Relaxed structures from a DFT study of interstitial F at the Ga core of the 30° Shockley partial in GaSb (F-43m)

They can include metastable forms and reference structures, such as a clean host or a free molecule. Learned potentials proposed many of the starting structures, and made any amorphous part.

The defect in the perfect supercell (FGa288Sb288, charge +1), relaxed in r2SCAN:
577
Lattice="22.5373 -21.2484 0 22.5373 21.2484 0 0 0 17.3492" pbc="T T T"
Ga 25.04 -17.707 0.002
Sb 25.042 -15.051 0.005
Ga 20.032 -14.167 0.001
Ga 27.545 -14.168 0.001
Sb 20.033 -11.51 0.004
Sb 27.545 -11.512 0.013
Ga 15.026 -10.626 0
Ga 22.537 -10.626 0.006
Ga 30.049 -10.624 0.007
Sb 15.027 -7.967 0.001
Sb 22.536 -7.968 0.01
Ga 17.531 -7.084 0.007
Ga 25.042 -7.09 0.013
Ga 32.552 -7.085 0.002
Sb 10.018 -4.423 -0.001
Sb 17.532 -4.427 0.007
Sb 25.047 -4.429 0.006
Sb 32.558 -4.422 0.006
Ga 12.522 -3.541 0.005
Ga 20.037 -3.544 0.008
Ga 27.551 -3.54 0.008
Sb 5.009 -0.882 -0.002
Sb 12.523 -0.883 0.005
Sb 20.036 -0.886 0.005
Sb 27.547 -0.881 0.002
Ga 7.512 0.004 0.004
Ga 15.026 0 0.008
Ga 22.54 -0.002 0.004
Sb 7.514 2.661 0.005
Sb 15.026 2.658 0.005
Sb 22.539 2.656 0.001
Ga 10.02 3.542 0.012
Ga 17.53 3.541 0.004
Ga 25.042 3.541 0
Sb 10.013 6.195 -0.001
Sb 17.53 6.199 -0.001
Ga 12.515 7.08 0.009
Ga 20.033 7.082 0
Sb 12.529 9.737 0.003
Ga 15.026 10.629 0.004
Ga 17.53 14.161 0.002
Ga 28.814 -7.093 2.139
Ga 21.284 -17.708 2.166
Sb 21.285 -15.051 2.169
Sb 28.8 -15.046 2.173
Ga 16.275 -14.169 2.166
Ga 23.788 -14.165 2.174
Sb 16.276 -11.511 2.168
Sb 23.788 -11.508 2.176
Sb 31.298 -11.514 2.177
Ga 11.268 -10.626 2.164
Ga 18.78 -10.627 2.173
Ga 26.291 -10.621 2.176
Ga 33.801 -10.623 2.167
Sb 11.269 -7.967 2.165
Sb 18.78 -7.97 2.175
Sb 26.299 -7.962 2.182
Sb 33.808 -7.962 2.172
Ga 13.773 -7.085 2.17
Ga 21.284 -7.087 2.179
Ga 36.313 -7.092 2.165
Sb 6.261 -4.425 2.164
Sb 13.774 -4.427 2.172
Sb 21.288 -4.428 2.176
Sb 28.795 -4.428 2.177
Sb 36.31 -4.43 2.164
Ga 8.764 -3.541 2.169
Ga 16.278 -3.544 2.176
Ga 23.793 -3.546 2.174
Ga 31.297 -3.542 2.169
Ga 38.812 -3.547 2.164
Sb 1.253 -0.884 2.164
Sb 8.765 -0.883 2.171
Sb 16.278 -0.886 2.175
Sb 23.791 -0.887 2.172
Sb 31.301 -0.883 2.168
Sb 38.814 -0.888 2.163
Ga 3.755 0.001 2.168
Ga 11.27 -0.004 2.177
Ga 18.782 -0.002 2.175
Ga 26.294 0 2.171
Ga 33.806 -0.004 2.165
Ga 41.317 -0.003 2.163
Sb 3.758 2.659 2.17
Sb 11.271 2.653 2.178
Sb 18.782 2.655 2.172
Sb 26.294 2.658 2.168
Sb 33.806 2.656 2.163
Sb 41.318 2.655 2.163
Ga 6.261 3.546 2.174
Ga 13.774 3.539 2.177
Ga 21.285 3.54 2.17
Ga 28.797 3.539 2.166
Ga 36.309 3.539 2.163
Sb 13.774 6.195 2.173
Sb 21.286 6.197 2.167
Sb 28.798 6.198 2.164
Sb 36.309 6.197 2.163
Ga 8.772 7.078 2.176
Ga 16.276 7.082 2.17
Ga 23.788 7.082 2.167
Ga 31.301 7.081 2.164
Sb 16.281 9.739 2.168
Sb 23.79 9.74 2.165
Sb 31.302 9.74 2.162
Ga 18.783 10.622 2.169
Ga 26.293 10.624 2.164
Sb 18.787 13.279 2.167
Sb 26.295 13.282 2.162
Ga 21.288 14.164 2.166
Ga 28.798 14.166 2.164
Sb 21.286 16.822 2.163
Ga 23.788 17.706 2.163
Sb 22.538 -18.592 4.334
Ga 25.041 -17.706 4.339
Sb 17.528 -15.054 4.334
Sb 25.043 -15.048 4.342
Ga 20.031 -14.169 4.339
Ga 27.548 -14.163 4.343
Sb 12.519 -11.511 4.332
Sb 20.031 -11.511 4.342
Sb 27.547 -11.505 4.344
Ga 15.022 -10.629 4.337
Ga 22.535 -10.627 4.346
Ga 30.054 -10.621 4.343
Sb 15.023 -7.971 4.339
Sb 22.533 -7.969 4.348
Sb 30.041 -7.962 4.332
Ga 10.017 -7.085 4.335
Ga 17.526 -7.087 4.343
Ga 25.039 -7.09 4.345
Ga 32.549 -7.094 4.341
Sb 10.017 -4.427 4.337
Sb 17.53 -4.429 4.343
Sb 25.043 -4.43 4.343
Sb 32.551 -4.432 4.336
Sb 40.066 -4.43 4.333
Ga 35.055 -3.55 4.333
Ga 5.008 -3.542 4.334
Ga 12.521 -3.546 4.343
Ga 20.034 -3.545 4.345
Ga 27.547 -3.541 4.341
Sb 5.008 -0.884 4.336
Sb 12.522 -0.889 4.344
Sb 20.034 -0.887 4.342
Sb 27.544 -0.883 4.34
Sb 35.057 -0.89 4.333
Sb 42.57 -0.887 4.331
Ga -0.002 -0.001 4.332
Ga 7.512 0.001 4.341
Ga 15.025 -0.005 4.346
Ga 22.538 -0.003 4.341
Ga 30.048 -0.003 4.338
Ga 37.559 -0.006 4.332
Sb 7.513 2.658 4.342
Sb 15.026 2.653 4.344
Sb 22.537 2.655 4.338
Sb 30.049 2.656 4.335
Sb 37.561 2.653 4.33
Ga 10.018 3.538 4.347
Ga 17.529 3.539 4.342
Ga 25.039 3.541 4.337
Ga 32.553 3.537 4.333
Ga 40.064 3.537 4.332
Sb 10.019 6.195 4.346
Sb 17.529 6.196 4.338
Sb 25.041 6.199 4.335
Sb 32.553 6.196 4.331
Ga 12.521 7.082 4.342
Ga 20.032 7.081 4.337
Ga 27.544 7.081 4.333
Ga 35.056 7.079 4.332
Sb 12.52 9.74 4.336
Sb 20.036 9.738 4.336
Sb 27.546 9.739 4.331
Ga 15.024 10.619 4.338
Ga 22.538 10.623 4.335
Ga 30.049 10.623 4.332
Sb 15.029 13.277 4.335
Sb 22.541 13.28 4.333
Sb 30.051 13.281 4.331
Ga 17.53 14.161 4.336
Ga 25.043 14.165 4.332
Sb 25.042 16.823 4.331
Ga 20.031 17.704 4.332
Ga 21.284 -17.709 6.504
Sb 21.286 -15.051 6.506
Sb 28.799 -15.047 6.513
Ga 16.274 -14.17 6.503
Ga 23.79 -14.166 6.512
Sb 16.274 -11.513 6.505
Sb 23.79 -11.508 6.513
Sb 31.302 -11.506 6.511
Ga 18.777 -10.628 6.51
Ga 26.296 -10.626 6.515
Sb 11.268 -7.97 6.503
Sb 18.775 -7.97 6.512
Sb 26.294 -7.967 6.514
Sb 33.805 -7.97 6.508
Ga 13.771 -7.088 6.508
Ga 21.278 -7.087 6.514
Ga 28.803 -7.092 6.508
Ga 36.309 -7.091 6.504
Sb 6.261 -4.426 6.502
Sb 13.774 -4.431 6.51
Sb 21.285 -4.428 6.513
Sb 28.796 -4.43 6.508
Sb 36.308 -4.431 6.503
Ga 31.301 -3.55 6.507
Ga 8.764 -3.543 6.506
Ga 16.277 -3.546 6.513
Ga 23.79 -3.546 6.512
Ga 38.811 -3.548 6.502
Sb 1.252 -0.884 6.501
Sb 8.765 -0.885 6.508
Sb 16.278 -0.889 6.513
Sb 23.79 -0.887 6.508
Sb 31.3 -0.89 6.504
Sb 38.813 -0.889 6.5
Ga 3.755 0.001 6.505
Ga 11.269 -0.005 6.513
Ga 18.781 -0.003 6.512
Ga 26.291 0.002 6.507
Ga 33.804 -0.008 6.503
Ga 41.315 -0.004 6.5
Sb 3.757 2.659 6.507
Sb 11.27 2.652 6.514
Sb 18.781 2.654 6.51
Sb 26.291 2.66 6.505
Sb 33.805 2.652 6.501
Sb 41.318 2.654 6.5
Ga 6.261 3.544 6.512
Ga 13.773 3.539 6.513
Ga 21.285 3.539 6.508
Ga 28.796 3.54 6.504
Ga 36.308 3.535 6.5
Sb 13.774 6.196 6.51
Sb 21.285 6.197 6.505
Sb 28.796 6.198 6.502
Sb 36.308 6.194 6.5
Ga 8.767 7.084 6.514
Ga 16.277 7.08 6.508
Ga 23.788 7.082 6.504
Ga 31.3 7.079 6.501
Sb 16.278 9.737 6.506
Sb 23.791 9.74 6.503
Sb 31.301 9.738 6.5
Ga 11.271 10.619 6.511
Ga 18.781 10.621 6.505
Ga 26.294 10.623 6.501
Ga 33.804 10.621 6.502
Sb 18.785 13.279 6.503
Sb 26.297 13.281 6.499
Ga 21.287 14.164 6.502
Ga 28.799 14.165 6.501
Sb 21.286 16.822 6.5
Ga 23.789 17.707 6.5
Sb 22.538 -18.591 8.672
Ga 25.042 -17.704 8.677
Sb 17.529 -15.053 8.671
Sb 25.045 -15.047 8.68
Ga 20.032 -14.168 8.676
Ga 27.549 -14.162 8.685
Sb 12.52 -11.511 8.67
Sb 20.03 -11.51 8.677
Sb 27.548 -11.504 8.684
Ga 15.023 -10.628 8.675
Ga 22.534 -10.626 8.681
Ga 30.055 -10.621 8.681
Sb 15.023 -7.97 8.677
Sb 22.532 -7.968 8.68
Sb 30.043 -7.962 8.68
Ga 10.016 -7.085 8.673
Ga 17.526 -7.086 8.682
Ga 25.037 -7.089 8.684
Ga 32.55 -7.092 8.677
Sb 10.018 -4.427 8.674
Sb 17.529 -4.428 8.681
Sb 25.043 -4.428 8.679
Sb 32.551 -4.43 8.677
Sb 40.067 -4.428 8.67
Ga 35.055 -3.551 8.675
Ga 5.008 -3.541 8.671
Ga 12.522 -3.546 8.679
Ga 20.034 -3.544 8.683
Ga 27.547 -3.541 8.678
Sb 5.009 -0.883 8.673
Sb 12.523 -0.889 8.68
Sb 20.035 -0.886 8.68
Sb 27.544 -0.882 8.672
Sb 35.057 -0.89 8.672
Sb 42.57 -0.885 8.668
Ga -0.001 0 8.67
Ga 7.512 0.001 8.678
Ga 15.026 -0.004 8.682
Ga 22.538 -0.003 8.679
Ga 30.049 -0.002 8.673
Ga 37.56 -0.006 8.67
Sb 7.513 2.659 8.681
Sb 15.026 2.654 8.68
Sb 22.538 2.656 8.675
Sb 30.049 2.657 8.671
Sb 37.562 2.653 8.668
Ga 10.018 3.54 8.682
Ga 17.529 3.539 8.679
Ga 25.04 3.542 8.675
Ga 32.554 3.538 8.67
Ga 40.065 3.538 8.669
Sb 10.019 6.197 8.682
Sb 17.531 6.197 8.676
Sb 25.041 6.2 8.672
Sb 32.554 6.197 8.668
Ga 12.522 7.082 8.68
Ga 20.033 7.082 8.675
Ga 27.544 7.082 8.671
Ga 35.057 7.079 8.669
Sb 12.521 9.74 8.682
Sb 20.037 9.739 8.672
Sb 27.546 9.74 8.67
Ga 15.025 10.621 8.676
Ga 22.539 10.624 8.672
Ga 30.049 10.623 8.669
Sb 15.029 13.279 8.673
Sb 22.543 13.282 8.668
Sb 30.051 13.281 8.669
Ga 17.53 14.162 8.672
Ga 25.044 14.166 8.668
Sb 25.043 16.824 8.668
Ga 20.032 17.705 8.669
Ga 21.285 -17.707 10.841
Sb 21.287 -15.05 10.844
Ga 16.277 -14.168 10.84
Ga 23.791 -14.164 10.85
Sb 16.277 -11.51 10.842
Sb 23.787 -11.506 10.848
Sb 31.3 -11.511 10.847
Ga 11.269 -10.625 10.839
Ga 18.78 -10.626 10.848
Sb 11.269 -7.967 10.841
Sb 18.78 -7.968 10.849
Sb 26.299 -7.961 10.844
Sb 33.811 -7.963 10.841
Ga 13.773 -7.085 10.847
Ga 36.315 -7.091 10.845
Sb 6.262 -4.424 10.839
Sb 13.775 -4.427 10.848
Sb 21.287 -4.427 10.85
Sb 28.795 -4.43 10.839
Sb 36.309 -4.429 10.844
Ga 8.765 -3.541 10.843
Ga 31.297 -3.541 10.847
Ga 38.811 -3.546 10.84
Sb 1.254 -0.882 10.838
Sb 8.766 -0.883 10.845
Sb 23.792 -0.886 10.846
Sb 31.301 -0.882 10.84
Sb 38.815 -0.887 10.838
Ga 3.756 0.004 10.842
Ga 11.271 -0.002 10.848
Ga 18.783 -0.001 10.85
Ga 26.295 0 10.845
Ga 33.806 -0.004 10.841
Ga 41.317 -0.002 10.837
Sb 3.759 2.661 10.845
Sb 11.271 2.654 10.849
Sb 18.783 2.657 10.847
Sb 26.294 2.659 10.841
Sb 33.807 2.656 10.838
Sb 41.319 2.656 10.837
Ga 13.774 3.539 10.849
Ga 21.286 3.541 10.845
Ga 28.798 3.541 10.842
Ga 36.31 3.539 10.837
Sb 13.776 6.196 10.847
Sb 21.287 6.199 10.843
Sb 28.798 6.199 10.839
Sb 36.311 6.197 10.837
Ga 16.277 7.083 10.845
Ga 23.789 7.084 10.842
Ga 31.302 7.082 10.838
Sb 16.283 9.741 10.843
Sb 23.791 9.742 10.84
Sb 31.303 9.74 10.837
Ga 18.784 10.624 10.841
Ga 26.294 10.626 10.839
Sb 18.79 13.281 10.837
Sb 26.296 13.283 10.837
Ga 21.29 14.166 10.837
Ga 28.798 14.167 10.838
Sb 21.287 16.824 10.837
Ga 23.789 17.708 10.837
Sb 28.802 -15.044 10.854
Ga 26.29 -10.62 10.853
Ga 21.284 -7.085 10.852
Ga 28.814 -7.095 10.873
Ga 16.279 -3.543 10.851
Ga 23.793 -3.545 10.85
Sb 16.279 -0.885 10.85
Ga 6.262 3.547 10.85
Ga 8.773 7.081 10.855
Ga 11.267 10.625 10.854
Sb 22.538 -18.591 13.009
Ga 25.04 -17.706 13.015
Sb 17.531 -15.05 13.008
Sb 25.041 -15.05 13.018
Ga 20.034 -14.165 13.013
Ga 27.545 -14.167 13.027
Sb 12.522 -11.508 13.007
Sb 20.035 -11.508 13.015
Sb 27.544 -11.511 13.013
Ga 15.025 -10.625 13.012
Ga 22.538 -10.624 13.021
Ga 30.049 -10.622 13.017
Sb 15.026 -7.967 13.014
Sb 22.538 -7.966 13.018
Sb 30.06 -7.97 13.027
Ga 10.018 -7.081 13.01
Ga 17.53 -7.084 13.019
Ga 25.044 -7.088 13.017
Ga 32.556 -7.088 13.014
Sb 10.019 -4.423 13.012
Sb 17.532 -4.426 13.019
Sb 25.046 -4.427 13.016
Sb 32.56 -4.424 13.006
Sb 40.067 -4.427 13.008
Ga 5.008 -3.539 13.008
Ga 12.523 -3.541 13.017
Ga 20.037 -3.543 13.021
Ga 27.552 -3.542 13.012
Ga 35.061 -3.54 13.017
Sb 5.01 -0.881 13.01
Sb 12.523 -0.883 13.018
Sb 20.037 -0.885 13.017
Sb 27.548 -0.883 13.011
Sb 35.062 -0.881 13.009
Sb 42.572 -0.885 13.005
Ga -0.001 0 13.007
Ga 7.513 0.005 13.014
Ga 15.027 0.001 13.02
Ga 22.541 -0.001 13.016
Ga 30.052 -0.001 13.013
Ga 37.565 0 13.008
Sb 7.515 2.662 13.018
Sb 15.027 2.658 13.018
Sb 22.54 2.657 13.013
Sb 30.051 2.659 13.009
Sb 37.565 2.659 13.005
Ga 10.02 3.545 13.017
Ga 17.53 3.542 13.017
Ga 25.043 3.542 13.012
Ga 32.555 3.541 13.007
Ga 40.068 3.541 13.007
Sb 10.014 6.197 13.029
Sb 17.53 6.2 13.014
Sb 25.043 6.201 13.009
Sb 32.555 6.2 13.006
Ga 12.517 7.081 13.013
Ga 20.034 7.084 13.012
Ga 27.546 7.084 13.008
Ga 35.059 7.082 13.006
Sb 12.529 9.737 13.017
Sb 20.036 9.741 13.01
Sb 27.548 9.743 13.007
Ga 15.026 10.629 13.008
Ga 22.538 10.626 13.01
Ga 30.051 10.626 13.007
Sb 15.033 13.287 13.016
Sb 22.54 13.283 13.007
Sb 30.052 13.285 13.007
Ga 17.532 14.162 13.005
Ga 25.042 14.167 13.007
Sb 25.043 16.825 13.005
Ga 20.031 17.706 13.006
Ga 21.287 -17.704 15.179
Sb 28.807 -15.054 15.187
Sb 21.288 -15.048 15.181
Ga 16.277 -14.167 15.177
Ga 23.791 -14.162 15.187
Sb 16.278 -11.509 15.179
Sb 23.795 -11.505 15.187
Sb 31.304 -11.478 15.185
Ga 11.27 -10.623 15.177
Ga 18.782 -10.626 15.185
Ga 26.302 -10.621 15.189
F 31.303 -8.851 15.187
Sb 11.271 -7.965 15.178
Sb 18.783 -7.968 15.186
Sb 26.292 -7.96 15.188
Sb 33.791 -7.97 15.182
Ga 13.775 -7.083 15.183
Ga 21.288 -7.085 15.189
Ga 28.799 -7.083 15.182
Ga 36.28 -7.093 15.177
Sb 6.262 -4.421 15.176
Sb 13.776 -4.425 15.185
Sb 21.29 -4.426 15.188
Sb 28.794 -4.421 15.184
Sb 36.322 -4.429 15.177
Ga 31.304 -3.551 15.181
Ga 8.765 -3.537 15.181
Ga 16.28 -3.542 15.188
Ga 23.796 -3.545 15.187
Ga 38.815 -3.537 15.178
Sb 1.252 -0.885 15.175
Sb 8.766 -0.879 15.183
Sb 16.28 -0.884 15.187
Sb 23.793 -0.886 15.184
Sb 31.305 -0.888 15.178
Sb 38.821 -0.88 15.175
Ga 3.754 -0.001 15.179
Ga 11.271 0.004 15.187
Ga 18.784 -0.001 15.187
Ga 26.297 -0.001 15.182
Ga 33.806 -0.001 15.178
Ga 41.322 0.003 15.175
Sb 3.754 2.655 15.182
Sb 11.27 2.661 15.187
Sb 18.784 2.657 15.184
Sb 26.295 2.659 15.179
Sb 33.807 2.658 15.176
Sb 41.322 2.659 15.175
Ga 6.256 3.542 15.187
Ga 13.774 3.546 15.188
Ga 21.287 3.541 15.182
Ga 28.799 3.542 15.179
Ga 36.311 3.541 15.175
Sb 13.772 6.203 15.185
Sb 21.288 6.199 15.18
Sb 28.799 6.201 15.176
Sb 36.311 6.199 15.174
Ga 8.763 7.124 15.191
Ga 16.275 7.086 15.183
Ga 23.791 7.084 15.179
Ga 31.303 7.084 15.175
Sb 16.276 9.743 15.18
Sb 23.792 9.742 15.177
Sb 31.304 9.743 15.174
Ga 11.272 10.626 15.185
Ga 18.779 10.623 15.179
Ga 26.295 10.626 15.176
Sb 18.782 13.281 15.177
Sb 26.296 13.284 15.174
Ga 21.283 14.164 15.177
Ga 28.799 14.169 15.176
Sb 21.285 16.822 15.174
Ga 23.787 17.706 15.175
Sb 22.538 -18.592 17.347
Sb 17.529 -15.051 17.346
Sb 12.522 -11.508 17.345
Sb 30.059 -7.972 17.333
Ga 10.017 -7.081 17.347
Sb 40.068 -4.428 17.345
Ga 5.007 -3.54 17.346
Ga 35.06 -3.545 17.342
Sb 35.061 -0.885 17.345
Sb 42.572 -0.885 17.343
Ga -0.001 -0.001 17.345
Ga 30.052 -0.003 17.346
Ga 37.562 -0.002 17.344
Sb 30.051 2.657 17.346
Sb 37.563 2.656 17.343
Ga 32.554 3.541 17.345
Ga 40.066 3.539 17.344
Sb 25.043 6.199 17.347
Sb 32.555 6.2 17.343
Ga 27.546 7.083 17.346
Ga 35.058 7.082 17.344
Sb 20.035 9.74 17.346
Sb 27.547 9.742 17.344
Ga 22.537 10.624 17.346
Ga 30.05 10.626 17.344
Sb 15.029 13.288 17.339
Sb 22.539 13.282 17.344
Sb 30.051 13.284 17.343
Ga 25.041 14.166 17.344
Sb 25.042 16.824 17.343
Ga 20.032 17.705 17.344
